Calculated properties

[r2SCAN] titanium [P63/mmc], Ti-site La at the energy barrier top for 1/3[-12-10] shear on (10-10) (remark: not checked against measurements; this method probably overstates the magnetism): E_seg at the site nearest the fault plane, negative for binding = -0.621 eV, E_seg at the most stable site near the fault, negative for binding = -0.702 eV
[PBEsol on r²SCAN geometries] nickel monoaluminide [Pm-3m], Co_Ni at the (110) APB, R = 1/2[1-11], after in-plane sliding away from the ideal structure (remark: not checked against measurements; this method finds another magnetic state): E_seg at the site nearest the fault plane, negative for binding = 0.109 eV, fault segregation energy on the r2SCAN ground-state site near the fault, not the most stable site in this method, negative means binding = 0.010 eV
[RPBE on r²SCAN geometries] hafnium mononitride [Fm-3m], Cl replacing N at the metal-centered coherent twin boundary (cations on the twin plane), (111), (remark: not checked against measurements; the reference site may not be converged): E_seg at the site nearest the fault plane, negative for binding = -0.178 eV